Simulation summary

Formula	Symmetry	System	Functional	Remark	⁹¹Zr anisotropic hyperfine coupling constant b (A∥ = a + 2b) [MHz]
monoclinic ZrO2	P21/c	Cl on O's site, charge +2, spin 1/2, on the O site with 3 Zr at a mean 2.09 Å, about C1 symmetry, nucleus: Zr with 7 O at 2.05 to 2.31 Å, 2.15 Å from the atom with the most spin	DD-PBE0 on HSE06 geometries	this charge is never the stable one; the isotropic part lacks core polarization	0.53
hafnium zirconate	No. 7	aluminum-vacancy pair (AlZr–VO), polar orthorhombic phase, Hf and Zr in alternate (001) planes, charge +2, spin 1/2, on the O site with 2 Hf and 2 Zr at a mean 2.19 Å, about C1 symmetry, nucleus: Zr with 7 O at 2.04 to 2.29 Å, 3.69 Å from the atom with the most spin	PBEsol on HSE06 geometries	the isotropic part lacks core polarization	-0.32